Simulation summary

Formula; Symmetry; Theory; Enthalpy of formation [eV per atom]
SmYV2O6; P21/m, no. 11; DFT (r2SCAN); -3.29